With DFT-r2SCAN, we obtain for LiCuZrS3 [Cmcm] an optical permittivity ε_opt of 8.77.
With DFT-r2SCAN, we obtain for NaY3SiS7 [No. 173] an optical permittivity ε_opt of 6.33.